First-principles data

We ran DFT-PBEsol on HgCd2S3 (No. 119) and found that its unit-cell edge length a is 4.142 Å, its c lattice constant is 17.51 Å, its crystal density is 5.765 g/cm^3 and its average distance from each atom to its closest neighbor is 2.530 Å.